r2SCAN gives Ca₂MgNBi (P4/mmm, no. 123) (remark: doubtful: the cell and its end members may not have kept one structure) a ΔH_mix relative to Ca₃NBi (Pm3̄m) and Mg₃NBi (Pm3̄m) of 2.749 meV/atom.